First-principles data

compound  case  functional  remark  result
antipolar orthorhombic Pbca Hf<sub>0.5</sub>Zr<sub>0.5</sub>O<sub>2</sub> with cation fractions of 6.25% calcium and 12.5% tantalum  stress-free, Hf<sub>13</sub>Zr<sub>13</sub>Ta<sub>4</sub>Ca<sub>2</sub>O<sub>64</sub> SQS supercell, one configuration  r²SCAN+rVV10  -  average Bader charge per Ta atom 3.03 e; average Bader charge per Hf atom 2.73 e; average Bader charge per Zr atom 2.69 e; average Bader charge per Ca atom 1.58 e; average Bader charge per O atom -1.34 e
P42/nmc tetragonal HfO<sub>2</sub> containing 6.25% strontium and 12.5% tantalum on the metal sites  stress-free, Hf<sub>26</sub>Ta<sub>4</sub>Sr<sub>2</sub>O<sub>64</sub> SQS supercell, one configuration  r²SCAN+rVV10  the tetragonal cell is distorted, and is tetragonal only on average  average Bader charge per Ta atom 3.03 e; average Bader charge per Hf atom 2.73 e; average Bader charge per Sr atom 1.59 e; average Bader charge per O atom -1.35 e
non-polar orthorhombic (Pbcn) HfO2 with Sr on 3.12% of the cation sites and Ta on 6.25% of the cation sites  stress-free, one quasi-random Hf29Ta2SrO64 cell  r²SCAN+rVV10  -  average Bader charge per Ta atom 3.05 e; average Bader charge per Hf atom 2.74 e; average Bader charge per Sr atom 1.60 e; average Bader charge per O atom -1.36 e